[r2SCAN+rVV10] Ti-ended titanium silicon carbide (0001) covered by molybdenum(110): work of separation = 4.92 J/m², min(W_sep, 2γ_metal) = 4.92 J/m², contact angle (CA) = 62.6 degrees, film–substrate separation = 2.44 angstrom
[r2SCAN+rVV10] AlInP2(100) [P-4m2] [zincblende (110)] with a lithium iodide (100) [Fm-3m] overlayer: work of separation = 0.271 J/m², closest atomic contact across the interface = 2.52 angstrom, interface dipole = -0.990 eV
[r2SCAN+rVV10] silica(10-10) [P3221] with a tin selenide (100) [Pnma] overlayer: work of separation = 0.774 J/m², closest atomic contact across the interface = 2.05 angstrom, interface dipole = -0.956 eV
[r2SCAN+rVV10] Sr2ZnN2(001) [I4/mmm] with an indium(110) [I4/mmm] overlayer (remark: this method failed a lab check: work of separation): work of separation = 0.966 J/m²